NaBaP (P-62m, #189); hybrid DFT (HSE06); theoretical Eg 1.6 eV